Simulation summary

We ran the study of doping limits (r²SCAN+rVV10, against HSE06's band edges) on Sb2AsSe2 (space group C2/m) and found that its p-type doping limit above the valence-band top is -0.27 eV.
We ran the study of doping limits (r²SCAN+rVV10, against HSE06's band edges) on CaBiS₂F (space group P4/nmm) and found that its p-type doping limit above the valence-band top is -0.07 eV and its n-type doping limit below the conduction-band bottom is -0.20 eV.
When Cu2BeSiTe4 (space group I-4) is calculated with the study of doping limits (r²SCAN+rVV10, against HSE06's band edges), the p-type doping limit above the valence-band top is -0.17 eV and the n-type doping limit below the conduction-band bottom is 0.80 eV.
When samarium scandium oxide (space group Ibca) is calculated with the study of doping limits (r²SCAN, against HSE06's band edges), the p-type doping limit above the valence-band top is 0.81 eV and the n-type doping limit below the conduction-band bottom is 0.012 eV.
When Ag₂SnTe₂S (space group Cmc2₁) is calculated with the study of doping limits (r²SCAN, against HSE06's band edges), the p-type doping limit above the valence-band top is -0.05 eV.
When Ga₂AlAsTe₃ (space group Pc) is calculated with the study of doping limits (r²SCAN+rVV10, against HSE06's band edges), the p-type doping limit above the valence-band top is -0.30 eV and the n-type doping limit below the conduction-band bottom is 0.306 eV.
When orthorhombic antiperovskite Ba₃GeO is calculated with the study of doping limits (r²SCAN+rVV10, against HSE06's band edges), the p-type doping limit above the valence-band top is -0.48 eV.
We ran the study of doping limits (r²SCAN, against HSE06's band edges) on Zn₂AlO₂N (space group Pca2₁) and found that its p-type doping limit above the valence-band top is 2.00 eV and its n-type doping limit below the conduction-band bottom is 0.29 eV.
We ran the study of doping limits (r²SCAN+rVV10, against HSE06's band edges) on GeSeS (space group P2₁/c) and found that its p-type doping limit above the valence-band top is 0.02 eV and its n-type doping limit below the conduction-band bottom is -0.03 eV.
We ran the study of doping limits (r²SCAN+rVV10, against HSE06's band edges) on BeIn2GeN4 (space group Pmn21) and found that its p-type doping limit above the valence-band top is 1.25 eV and its n-type doping limit below the conduction-band bottom is -0.99 eV.
We ran the study of doping limits (r²SCAN, against HSE06's band edges) on caesium tellurate (space group Pnma) and found that its p-type doping limit above the valence-band top is 2.61 eV.
We ran the study of doping limits (r²SCAN+rVV10, against HSE06's band edges) on BiGaTeO₆ (space group P3̄1c) and found that its p-type doping limit above the valence-band top is 0.60 eV.
We ran the study of doping limits (r²SCAN, against HSE06's band edges) on BeCdGe2P4 (space group I-42m) and found that its p-type doping limit above the valence-band top is 0.28 eV and its n-type doping limit below the conduction-band bottom is -0.46 eV.
When PbGeS₂ (space group R3m) is calculated with the study of doping limits (r²SCAN+rVV10, against HSE06's band edges), the p-type doping limit above the valence-band top is -0.20 eV and the n-type doping limit below the conduction-band bottom is 0.33 eV.
We ran the study of doping limits (r²SCAN, against HSE06's band edges) on LiNbO3-type magnesium titanium trioxide and found that its p-type doping limit above the valence-band top is 2.25 eV and its n-type doping limit below the conduction-band bottom is 0.531 eV.
When Sb2OS2 (space group P-1) is calculated with the study of doping limits (r²SCAN+rVV10, against HSE06's band edges), the p-type doping limit above the valence-band top is 0.71 eV.
We ran the study of doping limits (r²SCAN+rVV10, against HSE06's band edges) on Cd₄Te₂SeS (space group I4̄) and found that its p-type doping limit above the valence-band top is -0.16 eV and its n-type doping limit below the conduction-band bottom is -0.59 eV.
When CdBeS₂ (space group I4̄2d) is calculated with the study of doping limits (r²SCAN+rVV10, against HSE06's band edges), the p-type doping limit above the valence-band top is -0.20 eV and the n-type doping limit below the conduction-band bottom is 0.47 eV.
We ran the study of doping limits (r²SCAN, against HSE06's band edges) on Zr₃SnO₈ (space group P1) and found that its p-type doping limit above the valence-band top is 1.25 eV and its n-type doping limit below the conduction-band bottom is 0.67 eV.
When Ag₂HgSnTe₂Se₂ (space group P1) is calculated with the study of doping limits (r²SCAN+rVV10, against HSE06's band edges), the p-type doping limit above the valence-band top is 0.20 eV, the n-type doping limit below the conduction-band bottom is 0.00 eV and the lower doping limit is 0.00 eV.
When Y₃ScO₆ (space group Ia3̄) is calculated with the study of doping limits (r²SCAN, against HSE06's band edges), the p-type doping limit above the valence-band top is 0.71 eV and the n-type doping limit below the conduction-band bottom is -0.10 eV.
When Hf₂TiO₆ (space group Pbcn) is calculated with the study of doping limits (r²SCAN, against HSE06's band edges), the p-type doping limit above the valence-band top is 1.65 eV and the n-type doping limit below the conduction-band bottom is 0.29 eV.
When Ca₃MoO₆ (space group P2₁/c) is calculated with the study of doping limits (r²SCAN, against HSE06's band edges), the p-type doping limit above the valence-band top is 1.93 eV, the n-type doping limit below the conduction-band bottom is -0.23 eV and the lower doping limit is -0.23 eV.
When strontium metatantalate (space group Pnma) is calculated with the study of doping limits (r²SCAN, against HSE06's band edges), the p-type doping limit above the valence-band top is 1.56 eV and the n-type doping limit below the conduction-band bottom is -0.51 eV.
When CdZnTe2 (space group P-4m2) is calculated with the study of doping limits (r²SCAN+rVV10, against HSE06's band edges), the p-type doping limit above the valence-band top is -0.44 eV and the n-type doping limit below the conduction-band bottom is 0.09 eV.
When PbSnO4 (space group P2/c) is calculated with the study of doping limits (r²SCAN, against HSE06's band edges), the p-type doping limit above the valence-band top is 0.98 eV and the n-type doping limit below the conduction-band bottom is -2.39 eV.
We ran the study of doping limits (r²SCAN, against HSE06's band edges) on CaNb2O6 (space group Pbcn) and found that its p-type doping limit above the valence-band top is 1.76 eV.
When CuMg₂GaS₄ (space group Pmn2₁) is calculated with the study of doping limits (r²SCAN+rVV10, against HSE06's band edges), the p-type doping limit above the valence-band top is 0.73 eV and the n-type doping limit below the conduction-band bottom is 0.96 eV.
When Al₄SiC₄ (space group Pnma) is calculated with the study of doping limits (r²SCAN, against HSE06's band edges), the p-type doping limit above the valence-band top is 1.11 eV, the n-type doping limit below the conduction-band bottom is 0.48 eV and the lower doping limit is 0.48 eV.
We ran the study of doping limits (r²SCAN, against HSE06's band edges) on Zn₂ScSbO₆ (space group R3) and found that its p-type doping limit above the valence-band top is 2.04 eV and its n-type doping limit below the conduction-band bottom is 1.12 eV.
When Ag₂BeSnTe₄ (space group I4̄) is calculated with the study of doping limits (r²SCAN+rVV10, against HSE06's band edges), the p-type doping limit above the valence-band top is -0.12 eV and the n-type doping limit below the conduction-band bottom is 0.373 eV.
When spinel zinc gallium oxide (space group Fd3̄m) is calculated with the study of doping limits (r²SCAN, against HSE06's band edges), the p-type doping limit above the valence-band top is 2.05 eV.